{"compound": "rock-salt PbSe", "space_group": "Fm-3m", "system": "B on Pb's site, with the pure elements as reservoirs", "method": "r²SCAN+rVV10 with HSE06 band edges", "remark": "not checked against measurements", "energy of defect formation with the Fermi level at the gap centre [eV]": 2.44, "defect charge state q (EF at midgap) [e]": 1}
{"compound": "InAlP2", "space_group": "P-4m2", "system": "B on P's site, with the pure elements as reservoirs", "method": "r²SCAN with HSE06 band edges", "remark": "not checked against measurements", "energy of defect formation with the Fermi level at the gap centre [eV]": 3.27, "defect charge state q (EF at midgap) [e]": -2}
{"compound": "rhombohedral Bi2Te3", "space_group": "R-3m", "system": "W on Bi's site, with the pure elements as reservoirs", "method": "HSE06", "remark": "a hybrid suits this metal reservoir poorly; not checked against measurements", "energy of defect formation with the Fermi level at the gap centre [eV]": 1.76, "defect charge state q (EF at midgap) [e]": 0.00, "formation energy at the VBM for charge state +3 [eV]": 1.53, "formation energy at the VBM for charge state +1 [eV]": 1.58, "formation energy at the VBM for charge state 0 [eV]": 1.76}
{"compound": "Dy2O3", "space_group": "Ia-3", "system": "Zn on Dy's site, on the 8a site with 6 O neighbours at a mean 2.28 Å, with the pure elements as reservoirs", "method": "rev-vdW-DF2 with HSE06 band edges", "remark": "a lower state may be missing; the guest's 4f shell is frozen; not checked against measurements", "energy of defect formation with the Fermi level at the gap centre [eV]": 6.52, "defect charge state q (EF at midgap) [e]": -1}
{"compound": "Al8SbAs7", "space_group": "F-43m", "system": "manganese in an interstitial position, atomically ordered alloy, each species in equilibrium with its pure elemental phase", "method": "HSE06", "remark": "a lower state may be missing; a hybrid suits this metal reservoir poorly; not checked against measurements", "energy of defect formation with the Fermi level at the gap centre [eV]": 0.84, "defect charge state q (EF at midgap) [e]": 2, "formation energy at the VBM for charge state +2 [eV]": -0.82, "formation energy at the VBM for charge state +1 [eV]": 0.37}
{"compound": "GaAlSb2", "space_group": "P-4m2", "system": "Mo on Ga's site, an ordered alloy, with the pure elements as reservoirs", "method": "HSE06", "remark": "a hybrid suits this metal reservoir poorly; not checked against measurements", "energy of defect formation with the Fermi level at the gap centre [eV]": 3.10, "defect charge state q (EF at midgap) [e]": 0.00, "formation energy at the VBM for charge state +1 [eV]": 2.62, "formation energy at the VBM for charge state 0 [eV]": 3.10, "formation energy at the VBM for charge state -1 [eV]": 3.95}
{"compound": "sphalerite (zinc monosulfide)", "system": "substitutional hydrogen impurity at the sulfur site, Δμi = 0 for all elements, relative to the elemental phases", "method": "r²SCAN with HSE06 band edges", "remark": "not checked against measurements", "energy of defect formation with the Fermi level at the gap centre [eV]": 3.32, "defect charge state q (EF at midgap) [e]": 1}
{"compound": "gallium aluminum arsenide Ga7AlAs8", "space_group": "F-43m", "system": "substitutional bismuth impurity at the gallium site, chemically ordered alloy, 4a site, 4 As neighbors, mean bond length 2.46 Å, elemental reservoirs", "method": "rev-vdW-DF2 with HSE06 band edges", "remark": "not checked against measurements", "energy of defect formation with the Fermi level at the gap centre [eV]": 2.41, "defect charge state q (EF at midgap) [e]": 1}
{"compound": "magnesium zinc selenide MgZn3Se4", "space_group": "P-43m", "system": "substitutional phosphorus impurity at the selenium site, atomically ordered alloy, each species in equilibrium with its pure elemental phase", "method": "r²SCAN with HSE06 band edges", "remark": "not checked against measurements", "energy of defect formation with the Fermi level at the gap centre [eV]": 1.90, "defect charge state q (EF at midgap) [e]": -1}
{"compound": "zinc blende aluminum monophosphide", "space_group": "F-43m", "system": "substitutional selenium impurity at the phosphorus site, Δμi = 0 for all elements, relative to the elemental phases", "method": "HSE06", "remark": "not checked against measurements", "energy of defect formation with the Fermi level at the gap centre [eV]": -0.45, "defect charge state q (EF at midgap) [e]": 1, "formation energy at the VBM for charge state +1 [eV]": -1.59}
{"compound": "Ge4SeS3", "space_group": "P-1", "system": "Pd on Ge's site, an ordered alloy, on the 2i site with 2 S + 1 Se neighbours at a mean 2.48 Å, with the pure elements as reservoirs", "method": "rev-vdW-DF2 with HSE06 band edges", "remark": "not checked against measurements", "energy of defect formation with the Fermi level at the gap centre [eV]": 0.69, "defect charge state q (EF at midgap) [e]": -2}
{"compound": "rhombohedral barium metatitanate", "system": "substitutional lead impurity at the barium site, Δμi = 0 for all elements, relative to the elemental phases", "method": "HSE06", "remark": "not checked against measurements", "energy of defect formation with the Fermi level at the gap centre [eV]": 4.43, "defect charge state q (EF at midgap) [e]": 0.00, "formation energy at the VBM for charge state +2 [eV]": 3.18, "formation energy at the VBM for charge state 0 [eV]": 4.43}
{"compound": "wurtzite beryllium monoxide", "system": "substitutional rhodium impurity at the beryllium site, Δμi = 0 for all elements, relative to the elemental phases", "method": "HSE06", "remark": "a hybrid suits this metal reservoir poorly; not checked against measurements", "energy of defect formation with the Fermi level at the gap centre [eV]": 8.40, "defect charge state q (EF at midgap) [e]": 0.00, "formation energy at the VBM for charge state +3 [eV]": 3.72, "formation energy at the VBM for charge state +2 [eV]": 3.88, "formation energy at the VBM for charge state +1 [eV]": 5.33, "formation energy at the VBM for charge state 0 [eV]": 8.40}
{"compound": "orthorhombic diantimony triselenide", "space_group": "Pnma", "system": "substitutional nitrogen impurity at the selenium site, 4c Wyckoff site, 3 Sb neighbors at an average of 2.87 Å, chemical potentials referenced to the elemental phases (Δμi = 0)", "method": "rev-vdW-DF2 with HSE06 band edges", "remark": "not checked against measurements", "energy of defect formation with the Fermi level at the gap centre [eV]": 2.02, "defect charge state q (EF at midgap) [e]": -1}
{"compound": "magnesium aluminium oxide spinel", "space_group": "Fd-3m", "system": "substitutional cadmium impurity at the aluminum site, Δμi = 0 for all elements, relative to the elemental phases", "method": "HSE06", "remark": "a lower state may be missing; not checked against measurements", "energy of defect formation with the Fermi level at the gap centre [eV]": 6.46, "defect charge state q (EF at midgap) [e]": -1, "formation energy at the VBM for charge state +1 [eV]": 7.46, "formation energy at the VBM for charge state 0 [eV]": 8.46, "formation energy at the VBM for charge state -1 [eV]": 10.05}
{"compound": "hexagonal molybdenum(IV) telluride", "system": "substitutional silver impurity at the molybdenum site, Δμi = 0 for all elements, relative to the elemental phases", "method": "r²SCAN+rVV10 with HSE06 band edges", "remark": "not checked against measurements", "energy of defect formation with the Fermi level at the gap centre [eV]": 3.73, "defect charge state q (EF at midgap) [e]": 0.00}
{"compound": "MgZnSe2", "space_group": "P-4m2", "system": "O on Se's site, an ordered alloy, with the pure elements as reservoirs", "method": "HSE06", "remark": "not checked against measurements", "energy of defect formation with the Fermi level at the gap centre [eV]": -1.08, "defect charge state q (EF at midgap) [e]": 0.00, "formation energy at the VBM for charge state 0 [eV]": -1.08}
{"compound": "gallium aluminum phosphide GaAl3P4", "space_group": "P-43m", "system": "arsenic in an interstitial position, atomically ordered alloy, each species in equilibrium with its pure elemental phase", "method": "HSE06", "remark": "a lower state may be missing; not checked against measurements", "energy of defect formation with the Fermi level at the gap centre [eV]": 3.66, "defect charge state q (EF at midgap) [e]": 1, "formation energy at the VBM for charge state +1 [eV]": 2.50, "formation energy at the VBM for charge state -1 [eV]": 5.57}
{"compound": "HfZrO4", "space_group": "Cmmm", "system": "Be on Hf's site, with the pure elements as reservoirs", "method": "r²SCAN with HSE06 band edges", "remark": "not checked against measurements", "energy of defect formation with the Fermi level at the gap centre [eV]": 6.01, "defect charge state q (EF at midgap) [e]": -2}
{"compound": "luzonite-type Ga3AlAs4", "system": "manganese in an interstitial position, atomically ordered alloy, each species in equilibrium with its pure elemental phase", "method": "HSE06", "remark": "a lower state may be missing; a hybrid suits this metal reservoir poorly; not checked against measurements", "energy of defect formation with the Fermi level at the gap centre [eV]": 1.10, "defect charge state q (EF at midgap) [e]": 2, "formation energy at the VBM for charge state +2 [eV]": -0.57, "formation energy at the VBM for charge state +1 [eV]": 0.68}
{"compound": "magnesium zinc selenide MgZn7Se8", "space_group": "F-43m", "system": "substitutional tantalum impurity at the magnesium site, atomically ordered alloy, each species in equilibrium with its pure elemental phase", "method": "r²SCAN with HSE06 band edges", "remark": "not checked against measurements", "energy of defect formation with the Fermi level at the gap centre [eV]": 3.25, "defect charge state q (EF at midgap) [e]": 1}
{"compound": "hafnon (hafnium(IV) silicate)", "system": "nickel in an interstitial position, Δμi = 0 for all elements, relative to the elemental phases", "method": "r²SCAN with HSE06 band edges", "remark": "a lower state may be missing; not checked against measurements", "energy of defect formation with the Fermi level at the gap centre [eV]": 3.53, "defect charge state q (EF at midgap) [e]": 1}
{"compound": "alpha-dibismuth triselenide", "system": "substitutional calcium impurity at the bismuth site, Δμi = 0 for all elements, relative to the elemental phases", "method": "rev-vdW-DF2 with HSE06 band edges", "remark": "not checked against measurements", "energy of defect formation with the Fermi level at the gap centre [eV]": -2.81, "defect charge state q (EF at midgap) [e]": -1}
{"compound": "Zn2SnO4", "space_group": "P4122", "system": "interstitial N, with the pure elements as reservoirs", "method": "r²SCAN with HSE06 band edges", "remark": "a lower state may be missing; not checked against measurements", "energy of defect formation with the Fermi level at the gap centre [eV]": 3.76, "defect charge state q (EF at midgap) [e]": 1}